Computed values

Task: estimate the HISS result for the (100) surface of Sc5As4S (space group I4/m) (8.5 Å film) (remark: doubtful: it includes the strain energy of another functional's geometry).
Answer: surface energy 1.04 J/m^2

Q: What does HISS give for Ni substituting for Ag (5-fold site) in Ag2HPO4 (space group P3112) (1 in 6)?
A: The calculated HOMO-LUMO gap is 0.499 eV and the largest single-site spin moment (m_max) is 1.762 μB.

Q: What does r²SCAN+rVV10 give for the (110) face of Fe1 Ni1 Zn2 (space group P4/mmm, tetragonal) (7.4-Å-thick slab)?
A: The magnetic moment per atom is 0.63 μB per atom.

Q: What does HSE06 give for substitutional B on the C site (B_C) in C2 P1 S1 V4 (space group P-6m2, hexagonal) (1-in-8 replacement)?
A: The mean density of states in a window of roughly ±0.4 eV centred on EF is 0.382 states/eV per atom.